Computed values

With PBEsol, we obtain for GeSiW2 (P2/m) a ⟨dNN⟩ (W site, 12-fold coordination) of 2.811 Å.